Compound, Symmetry, System, Theory, 50% quantile of the κ_L-weighted phonon frequency distribution for a 100 nm grain size [1/cm], 90% quantile of the κ_L-weighted phonon frequency distribution for a 100 nm grain size [1/cm]
Cs3TaS4, "Pnma, #62", at a temperature of 300 K, r2SCAN+rVV10, 26, 74
SrMgP3O2N5, "P21/c, #14", at a temperature of 600 K, r2SCAN meta-GGA, 75, 488